Simulation summary

PBE0-D3(BJ)//ωB97X-D3(BJ) gives dissociative electron attachment to gas-phase RhH(PF3) yielding Rh(PF3)⁻ + H (remark: not checked against measurements) a thermochemical threshold at 0 K of 1.38 eV.
ωB97M-V//ωB97X-D3(BJ) gives the gas-phase dissociative ionization e⁻ + TiCpH2 → TiCpH⁺ + H + 2 e⁻ (remark: not checked against measurements) a thermochemical threshold at 0 K of 9.04 eV.
B2GP-PLYP-D3(BJ)//ωB97X-D3(BJ) predicts that the formation of the SOI2⁺/O⁻ ion pair (cation rearranged) in electron collisions with free SO2I2 molecules (remark: not checked against measurements) has a thermochemical threshold at 0 K of 11.71 eV.
ωB97M-V//ωB97X-D3(BJ) predicts that the gas-phase dissociative ionization e⁻ + Ti(NMe2)2(OH)2 → Ti(NMe2)(OH)2 + NMe2⁺ + 2 e⁻ (remark: not checked against measurements; a ground state's spin is unsure; the ion is taken intact, though it has a lower isomer) has a thermochemical threshold at 0 K of 11.74 eV.
r2SCAN-D4//ωB97X-D3(BJ) gives the gas-phase DEA channel NbCl5(AsH3) + e⁻ → NbCl5⁻ + AsH3 (remark: not checked against measurements) a thermochemical threshold at 0 K of -2.60 eV.
r2SCAN-D4//ωB97X-D3(BJ) predicts that the gas-phase dissociative electron attachment e⁻ + TaHCl2 → TaHCl + Cl⁻ (remark: not checked against measurements; a ground state's spin is unsure) has a thermochemical threshold at 0 K of 1.76 eV.
ωB97M-V//ωB97X-D3(BJ) predicts that the gas-phase ion-pair formation e⁻ + W(vinyl)F5 → W(vinyl)F4⁺ + F⁻ + e⁻ (remark: not checked against measurements) has a thermochemical threshold at 0 K of 9.11 eV.
CCSD(T)//ωB97X-D3(BJ) predicts that the gas-phase negative-ion formation process SrCl + e⁻ → Cl⁻ + Sr (remark: not checked against measurements) has a thermochemical threshold at 0 K of 0.63 eV.
ωB97M-V//ωB97X-D3(BJ) gives the gas-phase ion-pair formation e⁻ + TaOBr → TaBr⁺ + O⁻ + e⁻ (remark: not checked against measurements; a ground state's spin is unsure) a thermochemical threshold at 0 K of 13.77 eV.
r2SCAN-D4//ωB97X-D3(BJ) gives the gas-phase dissociative electron attachment e⁻ + AlCl2(OtBu) → AlCl(OtBu)⁻ + Cl (remark: not checked against measurements) a thermochemical threshold at 0 K of 3.23 eV.
ωB97M-V//ωB97X-D3(BJ) predicts that the gas-phase dissociative ionization e⁻ + TaS → Ta⁺ + S + 2 e⁻ (remark: not checked against measurements; a ground state's spin is unsure; an atom's spin-orbit lowering may be too small) has a thermochemical threshold at 0 K of 12.94 eV.
ωB97M-V//ωB97X-D3(BJ) gives the gas-phase dissociative ionization e⁻ + Te(iPr)Cl → Te(iPr)⁺ + Cl + 2 e⁻ (remark: not checked against measurements) a thermochemical threshold at 0 K of 10.78 eV.